Calculated properties

With r2SCAN with HSE06 band edges, we obtain for Be on B's site in Ba7Zr(BO3)6 (space group R-3) (in the growth that favours it most) a defect formation energy with E$_F$ halfway between the VBM and CBM of 0.45 eV.
With DFT-r2SCAN, we obtain for the (001) surface of SrMgPt (space group Pnma) (ending in Sr over Pt) an E$_{surf}$ of 0.81 J m-2.
Calculations on a native O interstitial (O$_\text{i}$) in GaNbO$_4$ (space group C2/m, #12) with DFT-HSE06 yield a (+1/+2) charge transition level above the VBM of 0.98 eV, a (+1/+2) charge transition level below the CBM of 4.14 eV, a (0/+1) charge transition level above the VBM of 1.87 eV, a (0/+1) charge transition level below the CBM of 3.25 eV, a (−2/0) charge transition level above the VBM of 3.01 eV and a (−2/0) charge transition level below the CBM of 2.11 eV.
With DFT-HSE06, we obtain for a Cl-for-O substitution (Cl$_\text{O}$) in SiP$_2$O$_7$ (space group P6$_3$/m, #176) (12i position, fractional coordinates 0.06, 0.33, 0.09) a (−1/+1) charge transition level above the VBM of 4.82 eV and a (−1/+1) charge transition level below the CBM of 3.37 eV.
Calculations on interstitial H in Tm3B5O12 (space group Pmna) (in the growth that favours it most) with r2SCAN with HSE06 band edges yield a defect formation energy with E$_F$ halfway between the VBM and CBM of 1.16 eV.
With DFT-r2SCAN, we obtain for the Y$_5$Ge$_6$ (010) surface (space group Cmmm, #65) (outermost layer a half layer of Y, subsurface Ge) a mean in-plane tensile surface stress of 0.3 N/m.
With DFT-r2SCAN, we obtain for the wurtzite BeTe (21-30) surface (space group P6$_3$mc, #186) (outermost layer BeTe, subsurface BeTe) an E$_{surf}$ of 0.41 J m-2.
Calculations on Mo interstitial migration in GaN (wurtzite, q = +3, unpaired electrons: 3) with RPA+ on r2SCAN's orbitals (remark: If the spin changes on the way, to 1 unpaired electrons, the barrier in r2SCAN could be as low as 1.70 eV; If the spin changes on the way, to 1 unpaired electrons, the barrier in HSE06 could be as low as 1.93 eV; r2SCAN's gap at that k-point is only 0.48 eV in one structure, and the RPA is unsure at small gaps; this method missed its lab check) yield an E$_m$ in the (0 0 1) plane of 2.08 eV.
With DFT-r2SCAN, we obtain for the Al$_2$SnS$_4$ (010) surface (space group Cccm, #66) (outermost layer a half layer of Sn, subsurface S) a mean in-plane tensile surface stress of 0.1 N/m.
With DFT-r2SCAN, we obtain for the DyMgIn (11-21) surface (space group P-62m, #189) (outermost layer MgIn, subsurface Dy and, on the other side, outermost layer 2 In, subsurface 2 Dy) a γ$_{avg}$ of 1.11 J m-2 and a directionally averaged mean tensile surface stress f of 0.7 N/m.
With DFT-r2SCAN, we obtain for the Nb$_3$Cr$_3$C (100) surface (space group Fd-3m, #227) (outermost layer a half layer of Cr$_2$C$_2$, subsurface 2 Cr) an E$_{surf}$ of 3.42 J m-2.
Calculations on the MnHfSb$_2$O$_8$ (010) surface (space group Cmmm, #65) (outermost layer 2 O, subsurface MnHfSb$_2$O$_4$) with r2SCAN+U yield an energy of filled surface states above the top of the valence band of 0.12 eV and a mean in-plane tensile surface stress of 1.8 N/m.